We ran hybrid DFT (HSE06) on Be8Se5O3 (Cm, #8) and found that its threshold energy for strong absorption (10 per micrometer) is 4.861 eV, its 589 nm reflectivity is 16.41 %, its n(589 nm) is 2.362, its absorption index k at 589 nm is 0.000, its n(193 nm) is 3.295 and its absorption index k at 193 nm is 1.152.
When BiSr2I(11-20) (R-3m, #166) (9.7 Å thin film) is calculated with DFT (r2SCAN), the CBM depth below vacuum is 2.58 eV.